Simulation summary

Within DFT (r2SCAN), Au2HfO5 [I4_1/amd, tetragonal] is found to have a volumetric mass density of 11.25 g/cm³, a formation energy with respect to competing phases of 286 meV per atom, a cohesive energy of 4.66 eV/atom and a DOS(E_F) of 0.10 per eV per atom.
Within DFT (r2SCAN), the GaVO4 (01-12) surface [P3_121, trigonal] is found to have an ionization energy of 8.3 eV.
Ag2RhF6 [P4_2/mnm, tetragonal] was studied in DFT (r2SCAN), where its volumetric mass density equals 5.38 g/cm³, its formation energy with respect to competing phases equals -12 meV per atom and its cohesive energy equals 3.37 eV/atom.
Within DFT (r2SCAN), Li3NbO4 [C2/m, monoclinic] is found to have a bulk modulus of 80 GPa.